Q: What does HSE06 on r2SCAN+rVV10 geometries give for monoclinic (P21/c) HfO2 with Sn on 25% of the cation sites (stress-free, one quasi-random Hf24Sn8O64 cell) (remark: not checked against measurements)?
A: The energy relative to the polar Pca21 phase is -63.9 meV per formula unit.

Task: estimate the rev-vdW-DF2 result for the cyclic surface species cyclo[CH(SiCl3)CHCHCHCH] on the mixed cobalt/silicon-terminated CoSi2(110) face (remark: this method missed its lab check on binding energies).
Answer: harmonic free energy of adsorption at 10 Pa (200 °C) -0.02 eV, harmonic free energy of adsorption at 10 Pa (300 °C) 0.30 eV and harmonic free energy of adsorption at 10 Pa (400 °C) 0.61 eV

Q: What does PBE0-D3(BJ) on r2SCAN+rVV10 geometries give for the reaction Si-N + HCl → Si-Cl + H-N of one molecule with one Si-N bond in Si3N4 (amorphous) (single typical site: bond length 1.68 Å, Si under attack with 4 N neighbors, departing N with 3 Si neighbors and angles to the bond of 126° and 137°) (remark: a learned potential made the glass; the molecule splits at another bond first; the attacked bond doesn't fully break)?
A: The calculated gap of the cell at Γ (in the product) is 5.09 eV.

Q: What does r2SCAN give for an O atom (bonded to 4 Zn; 2.76 Å from the defect) at an O vacancy holding one H (charge +1; as H on metal; the missing O was bonded to 1 In and 4 Zn; nearest metals Zn at 1.8 Å, Zn at 2.2 Å, In at 2.2 Å, Zn at 2.6 Å and Zn at 2.7 Å) in amorphous In-Zn-O with In:Zn = 1:5 (remark: not checked against measurements; a learned potential made the glass; without the cell's charged background, about 0.2 eV higher per unit of positive charge; with the core hole its sign may differ)?
A: The initial-state O 1s binding-energy shift (relative to its element's mean in the defect-free film) is 0.47 eV and the initial-state O 1s binding-energy shift (relative to the same atom without the defect) is 0.23 eV.